First-principles data

Compound & Case & Theory & Mean Born effective charge of Zn (perpendicular to c) [e] & Mean Born effective charge of Zn (along c) [e] & Mean Born effective charge of Cd (perpendicular to c) [e] & Mean Born effective charge of Cd (along c) [e] & Mean Born effective charge of O (perpendicular to c) [e] & Mean Born effective charge of O (along c) [e] \\
\hline
wurtzite ZnO containing 25 at.% cadmium relative to total cations & (0001)-oriented film at 0% biaxial strain, single Zn$_{36}$Cd$_{12}$O$_{48}$ special quasirandom structure & r2SCAN+rVV10 & 2.14 & 2.16 & 2.23 & 2.28 & -2.16 & -2.19 \\